{"formula": "the first transition state in the aqueous cleavage of the Ga-As bond of Ga(OH)2(H2O)-AsH2 (a cluster model of GaAs) by HF", "case": "4 further explicit waters, etchant at 1 mol/L, a path on which the metal first binds the new group; at this point: Ga-F forms", "xc": "ωB97M-V/SMD//B3LYP-D4", "Wiberg bond order between the central Ga and the leaving As": 0.98, "charge of the central Ga in Knizia's intrinsic atomic orbital scheme [e]": 1.06, "IAO atomic charge on the departing As atom [e]": -0.12, "Wiberg index of the developing Ga···F bond": 0.21}